formula, case, functional, remark, result
"polar orthorhombic (Pca21) Hf0.5Zr0.5O2 with Y on 6.25% of the cation sites, Gd on 6.25% of the cation sites and compensating vacancies on 3.12% of the O sites", "stress-free, one quasi-random Hf14Zr14Y2Gd2O62 cell, uniform polarization reversal with oxygen crossing the cation planes, through Pbcm", r2SCAN+rVV10, 4f levels left out, volume per cation site (TS) 33.78 Å³; theoretical band gap (at the transition state) 3.67 eV
"tetragonal (P42/nmc) ZrO2 with Al on 3.12% of the cation sites, Gd on 3.12% of the cation sites and compensating vacancies on 1.56% of the O sites", "stress-free, one quasi-random Zr30AlGdO63 cell", r2SCAN+rVV10, -, cell volume divided by the number of cation sites 33.60 Å³
La-doped wurtzite Al0.67Sc0.33N with La on 16.7% of cation sites, "(0001) thin film under 0% biaxial strain, one quasirandom Al24Sc16La8N48 supercell", r2SCAN+rVV10, -, cell volume divided by the number of cation sites 26.08 Å³; c-to-a ratio 1.510; ū (cell-averaged internal parameter) 0.3998; mean biaxial stress (tension positive) 0.0 GPa
cubic zincblende Al0.67Sc0.33N having O on 12.5% of its anion sites and compensating vacancies on 4.17% of its cation sites, "stress-free, Al30Sc16N42O6 SQS supercell, one configuration", r2SCAN+rVV10, -, cell volume divided by the number of cation sites 23.01 Å³